DFT results

1. CH<sub>3</sub>CH* → CH<sub>3</sub>C* + H* on the Si-terminated CoSi<sub>2</sub>(111) surface: rev-vdW-DF2 (remark: not checked against measurements) reaction energy (each species adsorbed separately) 0.67 eV
2. CH<sub>3</sub>CHOH* → CH<sub>3</sub>CHO* + H* on Mo(110): RPBE//rev-vdW-DF2 (remark: not checked against measurements) reaction energy (each species adsorbed separately) -1.15 eV
3. reaction Ru(EtCp)2* + H* → Ru(EtCp)* + EtCpH* on Al-terminated RuAl(100), EtCpH: 1-ethylcyclopentadiene: r2SCAN+rVV10//rev-vdW-DF2 (remark: this method puts whole depositions too far uphill) reaction energy (each species adsorbed separately) -1.56 eV
4. the reaction SiH* → H* + Si* on Co/Si-terminated CoSi(100): rev-vdW-DF2 (remark: not checked against measurements) reaction energy (each species adsorbed separately) -0.04 eV
5. hydroxylated (101) surface of α-cristobalite SiO<sub>2</sub> with 4.9 single silanol groups nm⁻², etch step F2(g) → F (near the surface, with no covalent bond to it) + F (on the site's own Si), with none of the surface's bonds parted, where F isn't free, but shares its unpaired electron with O, 2.1 Å away (the first reaction of F2 near the Si-O back bond of (*O)3SiF), 1.63 nm² surface cell: RPBE//r2SCAN+rVV10 (remark: not checked against measurements; its electronic state is in doubt) reaction energy (from the separated reactants to the product) 0.90 eV
6. the reaction EtCpH* → (EtCp)* + H* on Ru(10-11), EtCpH: 1-ethylcyclopentadiene: optB88-vdW//rev-vdW-DF2 (remark: not checked against measurements) reaction energy (each species adsorbed separately) -0.60 eV
7. elementary step CH<sub>3</sub>NCH* → CH<sub>3</sub>N* + CH* on CoAl(110) with mixed Al/Co termination: optB88-vdW//rev-vdW-DF2 (remark: not checked against measurements) reaction energy (each species adsorbed separately) -0.18 eV
8. elementary step SiF2I2* → SiFI2* + F* on Si-terminated MoSi2(10-11) (hexagonal phase): rev-vdW-DF2 (remark: not checked against measurements; an adsorbate has partly split) reaction energy (each species adsorbed separately) -0.67 eV
9. Si<sub>28</sub>B<sub>24</sub>N<sub>54</sub>C<sub>8</sub>H<sub>10</sub> model of amorphous SiBCN with 8 at.% hydrogen, reaction Si-N + NH3 → Si-NH2 + H-N of one molecule with one Si-N bond, one scissile bond of 1.84 Å chosen for a low-energy transition state and product, 4 N around the attacked Si, 3 Si around the leaving N at 108° and 129° to the scissile bond: PBE0-D3(BJ) on r2SCAN+rVV10 geometries (remark: the same calculation in r2SCAN+rVV10 missed its lab check on reaction energies; the glass is a bond-switching model; this glass's gap and easiest reactions may be those of defects) reaction energy (from the free gas and the empty glass, negative if favourable) -1.77 eV
10. the reaction Ni(iPr-dad)2* → Ni(iPr-dad)* + iPr-dad* on Si-terminated NiSi2(111), iPr-dad: 1,4-diisopropyl-1,4-diazabutadiene: RPBE//rev-vdW-DF2 (remark: this method puts whole depositions too far uphill) reaction energy (each species adsorbed separately) -2.38 eV
11. CCHCHCHCCHCH<sub>2</sub>CO* + O* → CCHCHCHCCCH<sub>2</sub>CO* + OH* on Rh(211): r2SCAN+rVV10//rev-vdW-DF2 (remark: not checked against measurements; the slab's lower magnetic state isn't used) reaction energy (each species adsorbed separately) -0.36 eV
12. decomposition CHNH* → CNH* + H* over MnP-structured RhSi (011), Si termination, axes b < a < c: r2SCAN+rVV10//rev-vdW-DF2 (remark: not checked against measurements) reaction energy (each species adsorbed separately) 0.75 eV
13. reaction AlCpI* → AlI* + (Cp)* on Al/Ni-terminated NiAl(110): r2SCAN+rVV10//rev-vdW-DF2 (remark: this method puts whole depositions too far uphill) reaction energy (each species adsorbed separately) 0.00 eV
14. the reaction SiCl2I* → SiClI* + Cl* on Si-terminated tetragonal WSi2(112): optB88-vdW//rev-vdW-DF2 (remark: not checked against measurements) reaction energy (each species adsorbed separately) -0.39 eV
15. splitting of chemisorbed SiH<sub>2</sub>F into adsorbed SiH<sub>2</sub> and a fluorine adatom on Si-terminated C54-type TiSi<sub>2</sub>(111): r2SCAN+rVV10//rev-vdW-DF2 (remark: not checked against measurements) reaction energy (each species adsorbed separately) 0.12 eV
16. amorphous HfO2 with 6.7 OH per nm², reaction O-[C3H7Cl2Si]* + HfCp(NMe2)3 → O-Hf(C5H5)(NMe2)2* + [C3H7Cl2Si]NMe2* (HfCp(NMe2)3 = (cyclopentadienyl)tris(dimethylamido)hafnium) at a full inhibitor layer of trichloro(propyl)silane (bound by Si(nPr)Cl3 + H* → SiC3H7Cl2* + HCl; 2.5 per nm²), less one molecule per cell,, 1.19 nm² cell: HSE06-D3(BJ)//r2SCAN+rVV10 (remark: not checked against measurements; one patch of a glass that a learned potential made; other bonds change too) reaction energy (from the separated reactants to the adsorbed products) -1.02 eV
17. Ta(NH<sub>2</sub>)Cl<sub>4</sub>* dissociation to Ta(NH<sub>2</sub>)Cl<sub>3</sub>* + Cl* over ε-TaN(10-11) with N termination: RPBE//rev-vdW-DF2 (remark: this method puts whole depositions too far uphill; a bond is so stretched that an adsorbate may be little more than its pieces) reaction energy (each species adsorbed separately) -1.43 eV
18. dimer-reconstructed Si(100)-(2×1) surface with each dimer atom capped by one H, etch step Cl(g) → Cl (on its neighbour Si), with none of the surface's bonds parted (the first reaction of Cl• near the Si-Si back bond of (*Si)2SiCl2; once the site has reacted with 1 HCl), 1.18 nm² surface cell: rev-vdW-DF2//r2SCAN+rVV10 (remark: not checked against measurements; a structure isn't fully relaxed; its electronic state is in doubt; without the halogen atom's spin-orbit coupling) reaction energy (from the separated reactants to the product) -1.61 eV
19. surface reaction SiF<sub>2</sub>CH<sub>3</sub>_ads → CH<sub>3</sub>_ads + SiF<sub>2</sub>_ads over Ir(111): optB88-vdW//rev-vdW-DF2 (remark: not checked against measurements) reaction energy (each species adsorbed separately) -0.21 eV
20. pristine TiN(100) surface, etch step *NH2 + *NH → *N + NH3(g) (NH3 forming from NH2 and a neighbouring NH; once the site has reacted with 3 HCl), 1.16 nm² surface cell: rev-vdW-DF2//r2SCAN+rVV10 (remark: not checked against measurements; the initial surface has a lower form; the initial surface may have a lower form) reaction energy (to the separated products) -0.40 eV
21. the reaction NH3* + Cl* → NH2* + HCl* on Cu(111): optB88-vdW//rev-vdW-DF2 (remark: not checked against measurements) reaction energy (each species adsorbed separately) 1.65 eV
22. (CH<sub>3</sub>)<sub>3</sub>CNH* → (CH<sub>3</sub>)<sub>3</sub>CN* + H* on the Al-terminated Al<sub>3</sub>Ta(110) surface: RPBE//rev-vdW-DF2 (remark: not checked against measurements) reaction energy (each species adsorbed separately) 0.69 eV
23. reaction Mo(NH3)(Cp)* → Mo(NH2)(Cp)* + H* on Mo/N-terminated β-Mo2N(001): r2SCAN+rVV10//rev-vdW-DF2 (remark: this method puts whole depositions too far uphill) reaction energy (each species adsorbed separately) -1.47 eV
24. amorphous Al2O3 with 7.2 OH per nm², reaction O-H* + MoCl5 → O-MoCl4* + HCl at a full inhibitor layer of acetic acid (bound by AcOH + OH* → C2H3O2* + H2O; 5.4 per nm²), 1.11 nm² cell: HSE06-D3(BJ)//r2SCAN+rVV10 (remark: not checked against measurements; a product has no bond to the surface, and might desorb; a surface atom is drawn up, over an unknown barrier; one patch of a glass that a learned potential made; other bonds change too; the reference layer relaxed to a lower form; the slab has a lower form) reaction energy (from the separated reactants to the adsorbed products) 0.37 eV, reaction energy (from the separated reactants to the separated products) 0.69 eV